Calculated properties

Compound  Case  Functional  Remark  Result
clean W(100) surface  one impact of a neutral 8 eV He atom, perpendicular impact on a slab at 0 K, lateral offsets of 0.70 Å from an uppermost W and 1.64 Å from W lying 1.5 Å below the top, depth positive below the highest host atom  r2SCAN molecular dynamics  one trajectory, not a mean  distance from the projectile to its nearest atom (at 19.8 fs) 2.03 Å; distance from the projectile to its nearest atom (at 23.5 fs) 2.19 Å; distance from the projectile to its nearest atom (at 30.5 fs) 2.28 Å; distance from the projectile to its nearest atom (at 37.4 fs) 3.03 Å; distance from the projectile to its nearest atom (at 40.8 fs) 3.33 Å; distance from the projectile to its nearest atom (at 47.6 fs) 3.75 Å
dimerized Si(100) (2×1) with a single F chemisorbed on every dimer atom  one impact of a neutral 25 eV Ar atom, incident along the normal, on a line that passes 1.31 Å from Si 2.5 Å below the top and 0.63 Å from Si 3.9 Å below the top, slab at 0 K, depths below the host's highest atom, negative above it  r2SCAN molecular dynamics  one trajectory, not a mean  distance from the projectile to its nearest atom (at 37.4 fs) 2.67 Å; distance from the projectile to its nearest atom (at 43.9 fs) 2.26 Å; distance from the projectile to its nearest atom (at 54.1 fs) 1.79 Å; distance from the projectile to its nearest atom (at 69.5 fs) 1.81 Å; distance from the projectile to its nearest atom (at 215.6 fs) 2.40 Å; distance from the projectile to its nearest atom (at 377.6 fs) 2.88 Å